DFT results

| Compound | Space group | Case | Method | Monolayer VBM Te(p) fraction [%] | Relative Ge-s weight at the conduction band edge of the isolated layer [%] | Ge p contribution to the monolayer conduction band minimum [%] | Relative Nb-s weight at the conduction band edge of the isolated layer [%] | Nb d-orbital contribution to the CBM of an isolated layer [%] | Relative Te-s weight at the conduction band edge of the isolated layer [%] |
|---|---|---|---|---|---|---|---|---|---|
| GeNb2Te4 | P21/c | orbitals: Ge Nb Te | r2SCAN+rVV10 | 21 | 4 | 5 | 1 | 45 | 0.0 |